First-principles data

According to MACE-MPA-0 (machine-learned potential), orthorhombic Ga1 Nb1 in Cmcm, No. 63 has a heat of formation of -0.31 eV/atom.
At the DFT-PBEsol level, ScAl5N6 in P31m shows a total (electronic + ionic) dielectric constant of 10.1.
At the DFT (r2SCAN) level, cubic Co1 Sm3 Sn1 in Pm3̄m, No. 221 (remark: doubtful) shows a magnetization M of 3.39 μB per atom.
At the DFT (r2SCAN) level, tetragonal Mo1 Ru1 Ta1 V1 in P4mm, No. 99 shows a ρ of 11.83 g/cc, a nearest-neighbor distance averaged over all atoms of 2.663 Å, an a of 3.109 Å, a unit-cell parameter c of 6.227 Å and an average of the 8 shortest interatomic distances from the V site of 2.660 Å.
According to DFT (r2SCAN), trigonal Cd5 Hg1 Se3 Te3 in P3m1, No. 156 has an electron effective mass of 0.06 m0.
According to DFT-PBEsol, TiAs in P4/nmm has a volume per atom of 16.5 Å³ per atom.
At the DFT-PBEsol level, half-Heusler TiPtGe in F-43m (+1% uniaxial strain along [001]) shows a lowest Γ-point phonon frequency excluding acoustic modes (imaginary reported as negative) of 197.0 1/cm.
At the PET-OMat-S (machine-learned potential) level, tetragonal Co1 Hf3 Ru2 in P4/mmm, No. 123 shows a bulk modulus of 176 GPa.
At the DFT-PBEsol level, LaRh2Pt3 in Cmmm shows a bulk resistivity at room temperature of 20.3 μΩ·cm.
According to hybrid DFT (HSE06), CuPt-ordered In₂SbAs has a volume per atom of 31.8 Å³ per atom.
At the PET-OMAD-S+D3(BJ) (machine-learned potential) level, rhombohedral Al1 Se1 in R3̄m, No. 166 (remark: without LO-TO splitting) shows a highest optical phonon frequency at Γ of 456 1/cm.
According to hybrid DFT (HSE06), Sr6Ir3ZnCd2 in Cm has a calculated electronic band gap of 0.00 eV.